Simulation summary

crystal & space group & system & expt. & functional & remark & vacuum work function [eV] \\
\hline
TiPtSi2 & - & (010) film, about 13 Å thick (on the ordered crystal's own axes), with Pd for the outermost Pt & - & DFT-LDA & - & 4.79 \\
NbSn2S4Se2 & Cm & sheet, 2 layers & - & PBE+D3(BJ) & doubtful & 5.55 \\
Ag2NiSn(100) & Pmn21, no. 31 & 6.8 Å thick film & - & DFT (PBEsol) & - & 4.66 \\
W2MoSi6 & Fmmm & (010) surface, 7.9 Å film & - & r2SCAN meta-GGA & - & 4.60 \\
Zr2NbCN2(010) & Imm2, no. 44 & 6.8 Å thick film & - & optB88-vdW & - & 3.18 \\
Heusler Ni2MnSn(110) & Fm-3m, no. 225 & 4.2 Å thick film & - & DFT (PBEsol) & - & 4.45 \\
δ′-NbN(11-20) & - & 7.5 Å thick film & NbN (phase not stated): work function = 3.92 eV & r2SCAN meta-GGA & - & 3.89 \\
HfSTe & P3m1, no. 156 & nanosheet, thickness of 3 layers & - & PBE+D3(BJ) & doubtful & 4.80 \\
PdNi5(100) & C2/m, no. 12 & 15.1 Å thick film & - & DFT (PBE) & - & 4.12 \\
Ni2GaAs(010) & Pmn21, no. 31 & 10.9 Å thick film & - & DFT (PBE) & - & 4.21 \\
MoP & P-6m2 & (11-20) surface, 8.1 Å film & - & DFT (PBEsol) & - & 4.62 \\
Co2AlBi(001) & P21, no. 4 & 10.0 Å thick film & - & DFT (PBEsol) & - & 3.95 \\